At the optB88-vdW//rev-vdW-DF2 level, CH3CH(CH3)NC(CH3)NC(CH3)CH3 on θ-CuAl2(101), Al/Cu termination (remark: the same calculation in rev-vdW-DF2 missed its lab check) shows an E_ads (negative if bound) of -2.37 eV and a formation energy relative to CH4(g), NH3(g) and H2(g) of 5.41 eV. At the r2SCAN on HSE06 geometries level, H at an interstitial site paired with Mn incorporated on the Ga sublattice in wurtzite GaN (space group P63mc, #186) (charge 0, spin 5/2, about C3v symmetry, nucleus: N with 1 H at 1.01 Å and 3 Ga at 1.95 Å, 2.92 Å from the atom with the most spin) (remark: in a test radical the isotropic part was over 25% off the all-electron value) shows a ¹⁴N isotropic hyperfine coupling constant of 2.96 MHz and a nitrogen-14 anisotropic hyperfine parameter (A∥ − a)/2 of 0.81 MHz. At the DFT (r2SCAN) level, Hf incorporated on the Al sublattice paired with Ge incorporated on the Al sublattice in wurtzite AlN (space group P63mc, #186) (net charge 0 e) shows a QTAIM charge of a single N atom 5.7 Å away from the defect centre of -2.40 e. At the DFT-PBEsol level, a single Ta adatom on Ru(10-10) (remark: the same calculation in r2SCAN+rVV10 missed its lab check on barriers) shows a hopping barrier along the easiest diffusion direction of 0.284 eV, an adatom migration barrier for hopping in the second most favourable direction of 1.415 eV and an exchange-mechanism migration barrier of the adatom at the surface of 1.876 eV. At the rev-vdW-DF2 level, SiH2I adsorbed on Si-terminated IrSi(011) (axes b < a < c) precovered with 7.6 Si per nm² (1.57 nm² cell) (remark: this method missed its lab check on clean surfaces; an adsorbed state may be short-lived) shows a coverage-induced change in adsorption energy from the clean surface (positive if weaker) of 1.00 eV. According to transition-state theory on rev-vdW-DF2//r2SCAN+rVV10, the reaction O-AlMe(OiPr)* + H2O → O-Al(OH)(OiPr)* + CH4 (co-reactant's ligand exchange; following O-H* + AlMe2(OiPr) → O-AlMe(OiPr)* + CH4; the grafted Al is bonded to one O and one OH of the surface) on monoclinic HfO2(-111) ALD starting surface with 2.3 terminal hydroxyls and 2.3 bridging hydroxyls (OH) per nm² (slab model with a 1.31 nm² lateral cell) (remark: r2SCAN+rVV10 missed its lab check on barriers; a higher saddle may lie on the way; the barrier may be largely the molecule's release from another site) has a decadic logarithm of the rate per available site in 1/s, from the gas phase over the barrier, at 1 Torr and 300 °C of -2.8, a decadic logarithm of the rate per available site in 1/s, from the gas phase over the barrier, at 1 Torr and 400 °C of -2.2, a log10 k_ads→TS (k in s⁻¹) at 100 °C of -9.5, a log10 k_ads→TS (k in s⁻¹) at 200 °C of -4.9, a log10 k_ads→TS (k in s⁻¹) at 300 °C of -1.8 and a log10 k_ads→TS (k in s⁻¹) at 400 °C of 0.3. At the DFT (r2SCAN) level, a Ga atom (bonded to 4 O; 3.82 Å from the defect) at interstitial H (charge -1; as H on metal; nearest metals In at 1.9 Å, In at 2.0 Å, In at 2.3 Å, Ga at 3.2 Å and In at 3.3 Å) in amorphous oxide of In and Ga in the atomic ratio 2:1 (remark: not checked against measurements; a learned potential made the glass; usually not the lowest form at this charge; without the cell's charged background, about 0.2 eV higher per unit of positive charge; with the core hole its sign may differ) shows an initial-state ΔBE(Ga 1s) vs. the Ga mean in the defect-free film of -0.30 eV and an initial-state contribution to the Ga 1s binding energy shift, referenced to the same atom with no defect present of -0.11 eV. At the RPBE//rev-vdW-DF2 level, Cl(ads) on tetragonal WSi2(112) with Si termination and 12.9 O(ads) per nm² already present (slab area 1.24 × 10⁻¹⁴ cm² per cell) (remark: the same calculation in rev-vdW-DF2 missed its lab check on clean surfaces; the surface itself rearranges; may include a further rebuilding of the surface) shows an E_ads (negative if bound) of -3.26 eV and a coverage-induced change in adsorption energy from the clean surface (positive if weaker) of 0.23 eV. According to DFT (r2SCAN), Si on B's site in ZrB2 (space group P6/mmm) has a net Bader charge of silicon of 0.71 e, an atomic magnetic moment of silicon of 0 Bohr magnetons, a relaxation volume ΔV_rel of 8.7 Å3 and a shortest Si-B interatomic distance of 1.97 angstrom. According to LAK, F interstitial in an a-HfO2/a-SiO2 stack sandwiched between TiN(001) electrodes, with an excess of 1.7 O atoms per nm² (2.6 Å inside the electrode from interface 1 (with the amorphous HfO2), 8.6×10¹³ per cm²) (remark: one site in one model) has a q_B(F), the net Bader charge of -0.84 e. According to PBEsol ΔSCF on r2SCAN geometries, Y on Al's site next to a vacancy of Al in alpha-Al2O3 (space group R-3c) (charge -3, atom: Al with 6 O at 1.79 to 2.00 Å, 2.5 Å from the defect) (remark: such values missed their lab check, which had only other elements) has an Al 2p BE shift vs. pristine crystal of -1.58 eV. At the r2SCAN molecular dynamics level, the recoil ejection of WO from the surface of initially bare W(110), then modified (added O: 1.2 per nm²) (kick along the outward normal to the group WO as a whole with ligands that it shared with its neighbours, which has 10 W-W and 2 O-W bonds to the surface and whose W lies 1.16 Å below the highest atom, 0.85 nm² cell at 0 K, one trajectory after a recoil of 11.56 eV, the departing fragment being the kicked atoms with any ligands that hung on them, less any that have broken away) shows a m_sph of the departing fragment at t = 16.13 fs of 0.00 Bohr magnetons, a m_sph of the departing fragment at t = 33.46 fs of 0.00 Bohr magnetons, a m_sph of the departing fragment at t = 54.46 fs of 2.17 Bohr magnetons, a m_sph of the departing fragment at t = 78.46 fs of 3.44 Bohr magnetons, a m_sph of the departing fragment at t = 105.46 fs of 3.32 Bohr magnetons and a m_sph of the departing fragment at t = 138.46 fs of 3.78 Bohr magnetons. According to r2SCAN+rVV10, ZrSSe (Se-Zr-S from the bottom) on PtSe2 at an upper-layer sliding of 5/12 of the long cell diagonal from AbC CbA stacking (stacking written bottom to top (capitals = anions), both layers on one strained lattice, AbC AcB at 1/3) (remark: not checked against measurements) has an energy referenced to the AbC AcB stacking order of 6.37 meV per unit cell, an interlayer separation measured between the facing planes of atoms of 3.199 angstrom and an electrostatic potential of the top vacuum region relative to the bottom one of 112.1 mV. According to LC-ωPBE-D3(BJ)/SMD//B3LYP-D4 with no outer waters, the ligand-exchange equilibrium [Pt(OH)4(H2O)2] + C2H3N3 ⇌ [Pt(C2H3N3)(OH)4(H2O)] + H2O in water (ligand, in any protonation state: 1,2,4-triazole) (remark: not checked against measurements, and ωB97M-V/SMD's mean absolute error on binding constants is 9.3 log units) has a log10 equilibrium constant (25 °C) of 8.9. According to PBE0-D3(BJ)//ωB97X-D3(BJ), the gas-phase ion-pair formation e⁻ + WHEt5 → WEt5⁺ + H⁻ + e⁻ (remark: not checked against measurements) has a thermodynamic threshold energy at 0 K of 7.37 eV. At the DFT (LDA) level, polar orthorhombic (Pca21) ZrO2 with Ca on 6.25% of the cation sites and Nb on 12.5% of the cation sites (cell and ions relaxed to zero stress, single Zr26Nb4Ca2O64 SQS cell) (remark: not checked against measurements) shows a cell length a of 5.205 angstrom, a lattice constant b of 5.007 angstrom and a c lattice parameter of 5.044 angstrom.